Calculated properties

La4HfN5 (I4) | r2SCAN meta-GGA | Hf quadrupolar coupling constant CQ (absolute value) 2225 MHz | position of the highest-frequency peak in the hafnium NQR spectrum 477 MHz